Q: What does r2SCAN+rVV10 give for a freestanding (001)-oriented ZrO2 thin film 6 cation layers thick, cut from the ferroelectric orthorhombic Pca2_1 phase (polar axis c, with 2 × (F⁻ added on the positive face and O replaced by F on the negative face) per 27 Å² cell, faces named by its polarization as cut) (remark: not checked against measurements; the film left that phase as it relaxed, and what it became depends on the search)?
A: The mean M–(μ_2-F) bond distance on the face with negative bound charge is 2.15 angstrom, the ⟨q_Bader⟩ of F bound to 2 cations at the P− face is -0.76 e, the mean M–(μ_2-O) bond distance on the face with negative bound charge is 1.97 angstrom, the ⟨q_Bader⟩ of O bound to 2 cations at the P− face is -1.23 e, the mean M–(μ_3-O) bond distance on the face with negative bound charge is 2.11 angstrom and the ⟨q_Bader⟩ of O bound to 3 cations at the P− face is -1.31 e.

Task: estimate the r2SCAN+rVV10 result for a freestanding (111)-oriented HfO2 thin film 8 cation layers thick, cut from the ferroelectric orthorhombic Pca2_1 phase (polar axis c, with 1 × (F⁻ added on the positive face and O replaced by F on the negative face) per 45 Å² cell) (remark: not checked against measurements).
Answer: mean M–(μ_2-F) bond distance on the face with negative bound charge 2.16 angstrom, ⟨q_Bader⟩ of F bound to 2 cations at the P− face -0.78 e, mean M–(μ_2-O) bond distance on the face with negative bound charge 1.99 angstrom, ⟨q_Bader⟩ of O bound to 2 cations at the P− face -1.26 e, mean M–(μ_3-O) bond distance on the face with negative bound charge 2.14 angstrom and ⟨q_Bader⟩ of O bound to 3 cations at the P− face -1.33 e

Q: What does r2SCAN+rVV10 give for a free-standing (-101) film of 8 cation layers cut from monoclinic (P21/c) Hf0.5Zr0.5O2 (Hf and Zr in alternate planes, with 3 × (O replaced by 2 F) on each face per 35 Å² cell) (remark: not checked against measurements)?
A: The mean bond length of F bound to 2 cations (inside the film) is 2.20 Å and the mean Bader charge of F bound to 2 cations (inside the film) is -0.79 e.

Q: What does r2SCAN+rVV10 give for a free-standing (0001) film of 4 cation layers cut from wurtzite (P63mc) GaN (2×2 cell, with 3 × (F⁻ added on the positive face and H⁺ added on the negative face) per 35 Å² cell) (remark: not checked against measurements)?
A: The mean d(M–F_2c) at the P⁺ surface is 2.10 angstrom, the mean Bader charge of 2-coordinate fluorine at the positively polarised face is -0.77 e, the mean d(M–N_4c) at the P⁺ surface is 1.95 angstrom and the mean Bader charge of 4-coordinate nitrogen at the positively polarised face is -1.58 e.